DFT results

crystal  method  remark  activation energy relative to the separately adsorbed reactants [eV]
the reaction CHCH(O)CHC* + O* → CCHCH(C)O* + OH* on Ru(0001)  rev-vdW-DF2  this method missed its lab check  1.58
step in which adsorbed MoOCl₃ and adsorbed Si react to give adsorbed MoOCl₂ and adsorbed SiCl on Mo(110)  rev-vdW-DF2  this method missed its lab check  1.26